First-principles data

At the hybrid DFT (HSE06) level, Ge2Mg2SeS2Te (#8) shows a mean interatomic distance between sulfur and its 5 nearest neighbouring atoms of 2.652 Å and a mean interatomic distance between selenium and its 5 nearest neighbouring atoms of 2.758 Å.

According to hybrid DFT (HSE06), SrYAuS3 (#11) has a mean interatomic distance between sulfur and its 5 nearest neighbouring atoms of 2.835 Å.